Relaxed structures from a DFT study of Co on Al's site at the threading screw (c-type) dislocation in AlN (P63mc)

They can include metastable forms and reference structures, such as a clean host or a free molecule. Learned potentials proposed many of the starting structures, and made any amorphous part.

The defect in the dipole's cell (Al335CoN336, charge +2, net moment 4 μB), relaxed in r2SCAN:
672
Lattice="17.0646 -18.8737 2.4891 20.2065 18.8737 -2.4891 0 0 9.9566" pbc="T T T"
N 26.635 11.675 -1.408
N 17.37 11.686 -1.32
N 15.814 14.367 -1.297
N 20.456 11.697 -1.197
N 23.548 11.696 -1.226
N 18.901 14.412 -1.084
Al 14.23 9.891 -1.017
N 22.002 14.407 -1.035
Al 26.665 9.874 -0.866
Al 15.801 7.224 -0.824
Al 17.35 9.888 -0.762
Al 15.787 12.555 -0.82
N 20.442 17.112 -0.781
Al 25.105 7.199 -0.745
Al 23.556 9.89 -0.685
Al 25.112 12.574 -0.661
Al 17.341 4.503 -0.565
Al 18.898 7.191 -0.649
Al 22.002 7.192 -0.621
Al 20.451 9.889 -0.649
Al 18.898 12.587 -0.613
Al 22.005 12.585 -0.563
Al 20.446 4.498 -0.472
Al 23.555 4.5 -0.524
Al 17.332 15.278 -0.498
Al 20.45 15.279 -0.375
Al 21.997 1.809 -0.231
N 34.322 1.8 -0.235
N 4.91 4.51 -0.089
Al 1.786 0.889 0.107
Al 4.879 0.888 0.121
Al 35.935 0.883 0.149
N 7.983 4.609 0.13
Al 14.093 -0.894 0.157
N 30.988 1.72 0.155
N 9.3 2.083 0.163
N 32.801 4.483 0.222
Al 26.509 -0.874 0.283
Al 7.915 0.942 0.309
Al 32.737 0.885 0.282
N 9.594 7.215 0.412
Al 15.758 -3.574 0.483
Al 25.075 -3.585 0.528
Co 29.552 -1.366 0.507
Al 6.445 3.604 0.506
N 11.037 -4.506 0.602
Al 11.011 1.445 0.554
N 11.131 4.511 0.61
N 11.155 9.902 0.552
N 29.766 -4.504 0.699
N 29.682 4.511 0.674
Al 12.64 -3.539 0.808
Al 7.981 6.35 0.824
N 12.705 7.207 0.764
Al 26.608 -6.324 0.9
Al 31.274 3.551 0.918
Al 9.445 3.75 0.931
N 28.182 7.199 0.884
N 14.258 9.902 0.885
Al 28.097 -3.701 0.97
N 12.81 1.946 0.961
N 26.631 9.88 1.034
N 7.957 -4.515 1.082
N 31.395 -1.839 1.142
N 14.271 4.548 1.09
N 26.595 4.521 1.122
N 15.815 7.21 1.076
N 17.363 9.897 1.136
N 15.813 12.592 1.075
Al 11.131 -6.298 1.185
Al 11.113 6.313 1.175
N 25.072 7.201 1.151
N 23.538 9.902 1.215
N 25.092 12.598 1.24
Al 9.573 -8.997 1.326
Al 29.733 -6.298 1.281
N 9.454 -1.842 1.308
N 28.103 1.85 1.296
N 17.34 4.471 1.336
Al 29.775 6.296 1.285
N 18.9 7.181 1.251
N 21.991 7.186 1.28
Al 12.671 9.001 1.323
N 20.45 9.897 1.251
N 18.908 12.609 1.286
N 21.999 12.607 1.337
N 4.893 -4.476 1.365
N 20.44 4.472 1.429
N 23.535 4.478 1.378
N 17.361 15.317 1.398
Al 12.688 3.661 1.513
Al 28.221 8.988 1.473
Al 14.224 11.685 1.483
N 20.457 15.308 1.523
Al 8.004 -6.328 1.571
Al 9.54 -3.706 1.58
Al 31.281 -3.622 1.611
N 6.422 -1.776 1.569
N 34.374 -1.739 1.648
N 15.745 1.746 1.559
N 25.071 1.771 1.565
Al 28.179 3.702 1.61
Al 14.233 6.342 1.569
Al 26.647 6.324 1.645
Al 15.788 9.005 1.623
N 3.346 -1.766 1.69
N 18.875 1.768 1.658
N 21.986 1.769 1.672
Al 25.099 8.991 1.724
Al 26.65 11.651 1.678
Al 29.624 0.962 1.77
Al 17.334 6.295 1.809
Al 18.896 8.985 1.802
Al 21.999 8.989 1.838
Al 17.349 11.678 1.755
Al 15.804 14.348 1.751
Al 6.454 -3.618 1.943
Al 15.768 3.604 1.9
Al 20.443 6.291 1.91
Al 23.548 6.297 1.861
Al 20.45 11.685 1.88
Al 23.553 11.685 1.852
Al 10.819 -0.867 1.973
N 17.305 -0.93 1.968
N 20.426 -0.924 1.972
N 23.533 -0.928 2.014
N 1.792 0.928 2.007
N 4.897 0.93 2.025
N 35.94 0.936 2.043
Al 25.098 3.612 1.959
Al 18.899 14.379 1.992
Al 22.006 14.379 2.042
Al 3.352 -3.599 2.094
N 14.102 -0.988 2.075
N 29.347 -0.821 2.113
Al 14.111 0.945 2.142
Al 18.882 3.6 2.066
Al 21.991 3.6 2.084
N 26.583 -0.933 2.153
N 7.943 0.92 2.173
N 32.752 0.989 2.192
N 18.859 -14.376 2.345
N 18.873 -3.611 2.251
N 21.989 -3.61 2.275
Al 7.902 -0.91 2.264
Al 32.781 -0.909 2.288
N 10.893 0.854 2.255
Al 17.312 0.911 2.314
Al 26.569 0.905 2.256
Al 20.458 17.071 2.293
N 15.727 -14.382 2.437
N 20.431 -6.295 2.439
N 15.754 -3.621 2.378
N 25.104 -3.611 2.433
Al 1.795 -0.905 2.393
Al 4.888 -0.91 2.364
Al 35.952 -0.903 2.387
Al 20.43 0.91 2.359
Al 23.532 0.914 2.356
N 6.477 3.614 2.411
N 17.309 -11.692 2.521
N 20.424 -11.678 2.495
N 18.872 -8.991 2.523
N 17.318 -6.302 2.488
N 23.549 -6.295 2.541
N 23.526 -11.644 2.619
N 15.763 -9.009 2.633
N 21.983 -8.976 2.559
N 14.189 -11.689 2.698
N 25.103 -8.982 2.744
N 14.214 -6.35 2.685
N 12.655 -3.72 2.693
Al 15.767 -1.769 2.707
Al 18.875 -1.781 2.653
Al 21.979 -1.781 2.677
Al 3.348 1.786 2.694
N 8.038 6.301 2.726
N 26.66 -6.296 2.8
Al 25.069 -1.778 2.803
Al 6.436 1.785 2.802
Al 34.403 1.78 2.804
N 9.573 3.608 2.812
N 31.29 3.702 2.803
Al 17.307 -15.293 2.889
Al 20.413 -15.29 2.873
N 12.642 -8.996 2.889
Al 20.431 -4.477 2.909
N 28.202 -3.612 2.85
Al 18.873 -12.595 3.043
N 11.073 -11.68 3.003
Al 17.334 -4.482 2.959
Al 23.534 -4.478 3.001
Al 4.909 4.487 2.985
Al 14.195 -15.3 3.06
Al 15.768 -12.599 3.143
Al 21.969 -12.581 3.094
Al 17.333 -9.901 3.148
Al 20.427 -9.884 3.114
Al 18.883 -7.185 3.07
Al 21.979 -7.174 3.101
N 11.09 -6.306 3.085
Al 28.178 -1.774 3.127
Al 9.581 1.745 3.078
N 11.16 6.272 3.076
Al 23.518 -9.864 3.232
N 9.535 -8.987 3.225
Al 15.796 -7.214 3.192
N 29.782 -6.263 3.183
Al 14.259 -4.557 3.169
Al 12.826 -1.992 3.229
Al 7.99 4.495 3.25
N 29.74 6.312 3.185
N 12.709 8.977 3.223
Al 14.229 -9.898 3.328
Al 25.077 -7.182 3.283
Al 26.614 -4.489 3.289
Al 32.893 4.542 3.274
Al 12.662 -12.594 3.389
N 9.445 -3.755 3.441
Al 31.42 1.968 3.363
N 12.708 3.531 3.428
N 28.195 8.999 3.373
N 14.27 11.674 3.381
Al 26.632 -9.868 3.483
Al 12.688 -7.21 3.478
N 7.957 -6.332 3.47
N 31.338 -3.522 3.525
N 28.107 3.741 3.469
N 14.256 6.286 3.465
N 26.613 6.334 3.544
Al 9.568 7.192 3.484
N 15.813 8.982 3.522
Al 11.124 -9.896 3.629
Al 28.187 -7.178 3.594
N 11.044 -1.432 3.646
N 29.689 1.284 3.627
N 25.085 9.003 3.624
Al 11.123 9.891 3.631
N 26.646 11.688 3.578
N 15.861 14.347 3.638
Al 11.14 -4.528 3.682
Al 11.099 4.491 3.686
N 17.353 6.27 3.709
N 18.912 8.973 3.701
N 22.001 8.986 3.739
N 17.381 11.671 3.65
Al 9.571 -7.21 3.847
Al 29.726 -4.485 3.776
N 6.435 -3.582 3.849
N 15.799 3.563 3.796
Al 29.775 4.531 3.768
N 20.45 6.272 3.809
N 23.539 6.28 3.762
N 20.463 11.693 3.781
N 23.554 11.705 3.753
N 25.084 3.579 3.864
Al 12.666 7.196 3.852
N 18.92 14.398 3.893
N 22.016 14.409 3.944
N 3.345 -3.569 3.994
N 18.895 3.573 3.964
N 21.991 3.572 3.983
Al 28.218 7.21 3.955
Al 14.229 9.88 3.965
N 7.962 -0.906 4.132
N 14.187 0.847 4.073
N 26.582 0.871 4.106
Al 14.231 4.517 4.141
Al 26.665 9.885 4.115
Al 15.808 12.541 4.15
Al 7.968 -4.601 4.197
Al 9.385 -2.047 4.169
N 32.84 -0.843 4.196
N 17.334 0.874 4.21
Al 28.027 2.009 4.154
Al 26.62 4.586 4.241
Al 15.786 7.198 4.153
Al 25.092 7.221 4.236
Al 17.35 9.874 4.215
N 20.472 17.109 4.195
N 1.806 -0.875 4.293
N 4.905 -0.879 4.265
N 35.973 -0.866 4.282
N 20.442 0.88 4.258
N 23.541 0.881 4.256
Al 12.686 1.878 4.334
Al 18.892 7.186 4.328
Al 20.451 9.886 4.329
Al 23.553 9.899 4.295
Al 25.12 12.586 4.317
Al 4.901 -4.505 4.443
Al 17.328 4.497 4.413
Al 21.997 7.194 4.358
Al 18.905 12.576 4.366
Al 22.009 12.587 4.416
Al 31.422 -1.94 4.508
Al 20.441 4.497 4.506
Al 23.546 4.503 4.455
Al 17.36 15.258 4.482
N 15.849 -1.824 4.602
N 18.914 -1.811 4.553
N 22.027 -1.808 4.577
N 3.393 1.809 4.595
Al 15.757 1.807 4.59
Al 20.463 15.277 4.602
Al 6.45 -1.822 4.689
N 25.186 -1.802 4.707
Al 34.417 -1.803 4.694
N 6.554 1.8 4.705
Al 18.881 1.809 4.729
Al 25.099 1.814 4.685
N 34.462 1.83 4.697
N 17.309 -15.258 4.788
N 20.426 -15.261 4.773
N 20.454 -4.497 4.811
Al 3.356 -1.806 4.772
Al 21.992 1.809 4.753
N 18.878 -12.577 4.943
N 17.342 -4.509 4.858
N 23.582 -4.493 4.906
N 4.948 4.493 4.889
N 14.189 -15.25 4.953
N 15.76 -12.573 5.043
N 21.991 -12.572 4.995
N 17.33 -9.896 5.048
N 20.44 -9.883 5.015
N 18.889 -7.194 4.971
N 22.004 -7.185 5.003
N 13.031 -2.119 5.04
N 23.552 -9.879 5.132
N 15.792 -7.231 5.092
N 14.281 -4.626 5.068
N 28.482 -1.754 5.057
Al 17.378 -0.879 5.053
Al 20.461 -0.882 5.051
Al 23.577 -0.876 5.09
Al 1.828 0.889 5.085
Al 4.947 0.882 5.101
Al 36.009 0.891 5.125
N 9.861 1.734 5.067
N 8.076 4.49 5.139
Al 17.309 -17.087 5.194
N 14.211 -9.878 5.228
N 25.121 -7.191 5.182
N 26.71 -4.493 5.18
Al 14.365 -0.926 5.202
Al 26.765 -0.881 5.215
Al 8.141 0.897 5.222
N 31.578 2.079 5.174
N 32.899 4.604 5.176
N 12.652 -12.537 5.28
Al 18.9 -3.579 5.331
Al 32.974 0.947 5.328
Al 18.873 -14.391 5.422
N 26.67 -9.889 5.383
N 12.654 -7.204 5.381
Al 15.808 -3.596 5.441
Al 22.003 -3.577 5.353
Al 11.384 -1.447 5.417
N 9.61 7.194 5.382
Al 15.771 -14.39 5.515
N 11.093 -9.88 5.529
N 28.238 -7.195 5.492
Al 20.44 -6.277 5.517
Al 25.113 -3.574 5.523
Al 6.483 3.578 5.503
N 11.156 9.884 5.529
Al 17.333 -11.695 5.6
Al 20.429 -11.686 5.572
Al 18.886 -8.985 5.6
Al 21.982 -8.976 5.639
Al 17.346 -6.288 5.563
Al 23.543 -6.275 5.621
N 11.126 -4.489 5.58
Al 29.897 1.39 5.563
N 11.197 4.511 5.577
Al 23.523 -11.677 5.703
Al 15.798 -9.004 5.715
N 9.546 -7.186 5.747
N 29.838 -4.509 5.667
N 29.761 4.518 5.669
N 12.709 7.197 5.75
Al 14.236 -11.673 5.774
Al 25.085 -8.982 5.821
Al 14.276 -6.352 5.784
Al 9.606 3.555 5.83
Al 8.022 6.29 5.794
Al 26.645 -6.284 5.871
Al 12.837 -3.761 5.863
Al 28.232 -3.552 5.874
N 28.192 7.211 5.856
N 14.262 9.885 5.863
Al 12.683 -8.994 5.968
N 28.112 1.934 5.992
Al 31.439 3.732 5.972
N 14.289 4.514 6.026
N 15.82 7.198 6.049
N 26.645 9.902 6.014
N 15.848 12.54 6.049
Al 11.128 -11.671 6.088
Al 11.143 -6.299 6.149
N 8.001 -4.508 6.097
N 9.523 -1.866 6.055
N 26.625 4.543 6.14
N 25.083 7.209 6.135
N 17.374 9.877 6.113
N 12.746 1.825 6.197
Al 11.118 6.3 6.164
N 18.908 7.177 6.229
N 20.457 9.893 6.23
N 23.545 9.907 6.194
N 25.103 12.611 6.216
Al 9.577 -8.985 6.301
Al 29.74 -6.297 6.271
N 4.914 -4.46 6.344
N 31.444 -1.876 6.331
N 17.351 4.476 6.315
Al 29.784 6.311 6.256
N 21.999 7.185 6.259
Al 12.675 8.992 6.303
N 18.919 12.598 6.267
N 22.007 12.608 6.316
N 20.45 4.471 6.407
N 23.55 4.472 6.355
N 17.376 15.294 6.388
Al 9.595 -3.652 6.537
N 15.804 1.77 6.491
Al 12.703 3.69 6.507
Al 28.213 3.652 6.549
Al 14.242 6.321 6.533
Al 28.229 8.999 6.45
Al 14.236 11.671 6.452
N 20.465 15.307 6.501
Al 8.023 -6.323 6.562
Al 31.345 -3.725 6.638
N 34.456 -1.775 6.59
N 6.516 -1.74 6.589
N 18.894 1.768 6.632
N 25.144 1.751 6.585
Al 26.662 6.337 6.634
Al 15.792 8.994 6.599
N 3.378 -1.762 6.673
N 22.009 1.768 6.654
Al 25.108 9.002 6.703
Al 17.366 11.652 6.736
Al 26.67 11.681 6.653
Al 11.245 0.969 6.78
Al 17.341 6.296 6.789
Al 23.558 6.295 6.837
Al 18.904 8.977 6.781
Al 22.007 8.989 6.816
Al 23.563 11.69 6.83
Al 15.847 14.277 6.761
Al 6.483 -3.598 6.924
Al 29.986 -0.97 6.897
Al 15.785 3.61 6.882
Al 25.121 3.608 6.933
Al 20.451 6.289 6.888
Al 20.459 11.681 6.859
N 17.335 -0.928 6.959
N 20.448 -0.923 6.951
N 23.569 -0.927 6.983
N 1.822 0.928 6.986
N 4.946 0.934 6.996
N 35.988 0.932 7.029
Al 18.892 3.6 7.042
Al 18.913 14.372 6.971
Al 22.014 14.38 7.021
N 17.338 -17.057 7.093
Al 3.366 -3.595 7.075
N 26.758 -0.973 7.121
N 14.262 -0.935 7.067
N 11.341 -0.821 7.087
N 8.138 0.985 7.132
Al 22.003 3.6 7.064
N 18.884 -3.61 7.232
Al 8.113 -0.915 7.225
N 30.028 0.746 7.244
Al 14.305 0.9 7.164
N 32.943 0.923 7.184
Al 26.778 0.957 7.181
N 18.884 -14.374 7.324
N 15.764 -3.611 7.347
N 22.001 -3.611 7.252
Al 4.935 -0.905 7.34
Al 32.96 -0.909 7.284
Al 17.342 0.914 7.3
Al 20.448 0.911 7.337
Al 23.569 0.914 7.326
Al 20.462 17.07 7.275
N 15.768 -14.362 7.415
N 20.437 -6.297 7.417
N 25.119 -3.615 7.418
Al 1.819 -0.905 7.372
Al 35.991 -0.908 7.37
N 6.491 3.621 7.398
N 17.323 -11.681 7.501
N 20.439 -11.684 7.474
N 18.879 -8.989 7.501
N 21.993 -8.988 7.538
N 17.323 -6.297 7.465
N 23.553 -6.299 7.52
N 23.554 -11.685 7.6
N 15.769 -8.984 7.616
Al 18.889 -1.78 7.636
N 14.218 -11.645 7.676
N 25.104 -9.001 7.718
N 14.212 -6.298 7.685
N 12.668 -3.615 7.733
Al 15.787 -1.776 7.729
Al 21.995 -1.78 7.65
Al 25.101 -1.764 7.739
Al 3.372 1.787 7.669
Al 6.484 1.779 7.745
N 9.594 3.705 7.718
N 8.032 6.342 7.686
N 26.656 -6.339 7.763
N 28.212 -3.712 7.759
Al 34.446 1.78 7.817
Al 17.334 -15.288 7.868
Al 20.439 -15.292 7.85
N 12.646 -8.971 7.869
Al 17.334 -4.478 7.933
Al 20.437 -4.478 7.887
N 31.305 3.575 7.855
Al 14.238 -15.272 8.021
Al 18.883 -12.592 8.022
N 11.092 -11.655 7.99
Al 18.885 -7.183 8.048
Al 23.537 -4.478 7.983
Al 12.649 -1.758 7.996
Al 4.911 4.487 7.968
Al 15.783 -12.583 8.12
Al 21.983 -12.594 8.074
Al 17.336 -9.89 8.128
Al 20.432 -9.888 8.092
Al 21.982 -7.181 8.079
N 11.086 -6.257 8.051
Al 31.286 1.699 8.09
N 11.156 6.31 8.065
Al 23.527 -9.89 8.207
N 9.541 -8.962 8.202
Al 15.794 -7.188 8.179
N 29.779 -6.3 8.17
Al 14.256 -4.489 8.194
Al 26.612 -4.546 8.236
Al 7.993 4.552 8.186
N 29.736 6.266 8.156
N 12.71 8.991 8.202
Al 14.237 -9.87 8.311
Al 25.072 -7.204 8.257
Al 28.025 -1.976 8.271
Al 9.457 1.985 8.311
Al 32.89 4.475 8.289
Al 12.704 -12.534 8.377
N 9.545 -3.508 8.44
N 12.796 3.746 8.367
N 14.288 6.333 8.432
N 28.195 8.979 8.35
N 14.264 11.682 8.353
Al 26.632 -9.886 8.459
Al 12.682 -7.182 8.454
N 7.994 -6.27 8.456
N 31.434 -3.752 8.497
N 28.175 3.525 8.469
N 26.641 6.288 8.53
Al 9.561 7.208 8.466
N 15.82 9 8.499
Al 11.127 -9.875 8.61
Al 28.183 -7.199 8.576
N 29.821 -1.494 8.639
N 11.211 1.343 8.599
N 25.09 8.985 8.601
Al 11.119 9.89 8.609
Al 11.157 -4.485 8.67
Al 11.122 4.529 8.664
Al 29.787 4.478 8.739
N 17.36 6.279 8.69
N 23.545 6.274 8.737
N 18.912 8.98 8.682
N 22.001 8.984 8.717
Al 9.584 -7.187 8.836
Al 29.742 -4.517 8.759
N 6.451 -3.557 8.817
N 15.809 3.577 8.789
N 25.088 3.57 8.829
N 20.454 6.273 8.788
Al 12.678 7.212 8.82
N 18.902 3.573 8.941
Al 28.228 7.19 8.942
N 3.355 -3.567 8.973
N 14.309 0.868 9.016
N 21.997 3.573 8.962
N 8.07 -0.853 9.13
N 32.917 -0.892 9.142
N 26.681 0.862 9.11
Al 12.885 2.027 9.087
Al 14.274 4.593 9.147
Al 8.02 -4.513 9.154
Al 31.496 -2.04 9.245
N 4.917 -0.87 9.234
N 17.346 0.881 9.199
N 20.443 0.88 9.236
N 23.548 0.876 9.222
Al 26.654 4.52 9.191
N 1.806 -0.875 9.271
N 35.975 -0.876 9.27
Al 4.918 -4.495 9.421
Al 9.548 -1.898 9.423
Al 28.159 1.899 9.405
N 18.853 -1.807 9.536
N 21.97 -1.81 9.549
Al 6.485 -1.804 9.627
N 15.693 -1.802 9.63
N 25.047 -1.815 9.634
N 3.34 1.814 9.568
N 6.425 1.826 9.64
Al 15.785 1.81 9.614
Al 25.111 1.817 9.62
N 20.437 -15.259 9.75
Al 3.365 -1.804 9.745
Al 34.426 -1.813 9.701
Al 18.888 1.809 9.713
N 17.319 -15.259 9.769
N 17.295 -4.493 9.837
N 20.425 -4.495 9.788
N 14.203 -15.262 9.925
N 18.875 -12.574 9.922
N 18.87 -7.187 9.95
N 23.545 -4.502 9.882
N 12.403 -1.772 9.911
N 15.758 -12.573 10.021
N 21.988 -12.572 9.974
N 17.317 -9.885 10.028
N 20.431 -9.881 9.993
N 21.987 -7.186 9.979
Al 17.295 -0.878 10.03
Al 20.414 -0.882 10.028
N 23.538 -9.876 10.105
N 15.754 -7.193 10.075
N 26.629 -4.583 10.139
N 14.164 -4.494 10.08
N 27.866 -2.052 10.086
Al 23.5 -0.878 10.066
Al 17.331 -17.087 10.176
N 14.199 -9.884 10.211
N 25.093 -7.215 10.157
N 12.645 -12.585 10.278
Al 18.869 -3.576 10.308
Al 21.975 -3.578 10.33
Al 18.877 -14.39 10.401
N 26.663 -9.881 10.36
N 12.63 -7.195 10.351
Al 15.772 -14.39 10.49
N 11.088 -9.895 10.508
N 28.22 -7.202 10.478
Al 17.325 -6.277 10.545
Al 20.425 -6.274 10.495
Al 17.327 -11.69 10.577
Al 20.424 -11.684 10.55
Al 18.877 -8.981 10.579
Al 21.972 -8.973 10.615
Al 23.526 -6.28 10.596
Al 23.514 -11.665 10.675
Al 15.78 -8.988 10.693
N 9.536 -7.197 10.734
Al 14.227 -11.688 10.758
Al 25.07 -8.99 10.799
Al 14.222 -6.29 10.752
Al 12.675 -8.991 10.946
Al 11.121 -11.693 11.062
N 17.282 -17.064 12.077
